hybrid DFT (HSE06) gives cubic Cs2H6Pd (Fm-3m, #225) a bulk modulus of 12 GPa.
DFT (PBEsol) gives monoclinic ordered PbCdS1.5Te0.5 (Cm, #8) a bulk modulus of 54 GPa.
DFT (r2SCAN) predicts that orthorhombic AlHf3Ru4 (Pmmm, #47) has a bulk modulus of 212 GPa.
SevenNet-l3i5 (machine-learned potential) predicts that hexagonal BaO3Pd (P6_3mc, #186) has a bulk modulus of 66 GPa.
rVV10 predicts that monoclinic ordered Al0.5Ga0.5Te (Cm, #8) (remark: doubtful: it relaxed to a cell whose proportions differ from the given one's by over 8%) has a bulk modulus of 26 GPa.
PET-OMat-S (machine-learned potential) predicts that rhombohedral ordered Ga0.8Al0.2As0.6Sb0.4 (R3m, #160) has a bulk modulus of 52 GPa.
MACE-MPA-0 (machine-learned potential) predicts that tetragonal InMg3Pd2 (P4/mmm, #123) has a bulk modulus of 59 GPa.
DFT (PBEsol) predicts that orthorhombic ordered InP0.2As0.2Sb0.6 (Imm2, #44) has a bulk modulus of 49 GPa.
PET-OMAD-S+D3(BJ) (machine-learned potential) predicts that Cs4TeSe5 (Cm) has a bulk modulus of 20 GPa.
DFT (r2SCAN) predicts that orthorhombic Ru5Sc6 (Immm, #71) has a bulk modulus of 122 GPa.
Stillinger-Weber (force field) gives Hg3SSe2 (Cc) a bulk modulus of 57 GPa.
hybrid DFT (HSE06) gives monoclinic Ag3F7Hf (Cm, #8) a bulk modulus of 42 GPa.